Calculated properties

At the PBE0-D3(BJ) level, gaseous Ta(nPr)Cl4 shows a d(Ta-C), centre to ligand of 2.135 angstrom, a min. d(Ta-Cl) (central atom–ligand) of 2.266 angstrom, a longest Ta–Cl distance from central atom to ligand of 2.314 angstrom, an IAO charge on the central Ta of 1.35 e and an atoms-in-molecules (AIM) charge of the central Ta atom of 2.52 e.

According to r2SCAN+rVV10, (cyclopentadienyl)trimethoxohafnium adsorbed on β-Si3N4(0001) surface with OH and NH densities of 6.0 and 6.0 nm⁻², respectively (simulation cell cross-section 1.50 nm²) (remark: the slab has a lower form) has a supercell dipole moment change due to adsorption, positive when the positive end points to the vacuum of 0.42 e Å, a zero-point energy correction to the adsorption energy of 0.05 eV and an adsorption entropy from harmonic vibrational frequencies at 250 °C and 1 bar of -266 J/(mol K).

According to CCSD(T)//ωB97X-D3(BJ), the gas-phase dissociative ionization e⁻ + GaMeCl2 → GaCl2⁺ + CH3 + 2 e⁻ (remark: not checked against measurements) has an E_th (thermochemical, 0 K) of 11.38 eV.

At the r2SCAN+rVV10 level, the reaction MoO2Br2 → MoBr* + O* + O* + Br* (in which further bonds part too) on bare molybdenum(110) (simulation cell cross-section 1.12 nm²) (remark: not checked against measurements; other bonds change too) shows a reaction energy to the adsorbed products relative to the separated reactants (annealed surface) of -6.62 eV.